DFT results

Formula, Symmetry, System, Method, Result
Li5CuS3, "Imm2, No. 44", Ni substituting for Cu (Ni_Cu), "the study of a defect (r2SCAN, against HSE06's band edges)", defect formation energy at mid-gap under the most favorable growth conditions 0.96 eV
BeSiSb2, "I-42d, No. 122", interstitial H atom (H_i), "the study of a defect (r2SCAN+rVV10, against HSE06's band edges)", defect formation energy at mid-gap under the most favorable growth conditions 1.86 eV
kyanite (Al2SiO5), P-1, interstitial Ar, "the study of a defect (r2SCAN, against HSE06's band edges)", defect formation energy at mid-gap under the most favorable growth conditions 8.92 eV; energy to form the interstitial from its elemental reservoir at a mid-gap Fermi level 8.92 eV
Nb3TeI7, P3m1, interstitial H, "the study of a defect (r2SCAN+rVV10, against HSE06's band edges)", defect formation energy at mid-gap under the most favorable growth conditions 1.32 eV; formation energy of interstitial H⁺ with the Fermi level at the valence band maximum 0.46 eV
Ga3Al5O12, "R3, No. 146", interstitial Li atom (Li_i), "the study of a defect (r2SCAN, against HSE06's band edges, with one trapped carrier's self-interaction removed)", defect formation energy at mid-gap under the most favorable growth conditions 1.30 eV; energy to form the interstitial from its elemental reservoir at a mid-gap Fermi level -1.05 eV
2H-MoSe2, "P63/mmc, No. 194", interstitial H atom (H_i), "the study of a defect (r2SCAN+rVV10, against HSE06's band edges)", defect formation energy at mid-gap under the most favorable growth conditions 1.69 eV
cubic Lu2Ge2O7, -, interstitial Cl atom (Cl_i), "the study of a defect (r2SCAN, against HSE06's band edges)", "defect formation energy at mid-gap under the most favorable growth conditions 8.43 eV; Cl_i formation energy (E_F at midgap, elemental Cl reference) 7.23 eV"
CsGaTe2, C2/c, interstitial H, "the study of a defect (r2SCAN, against HSE06's band edges)", defect formation energy at mid-gap under the most favorable growth conditions 1.81 eV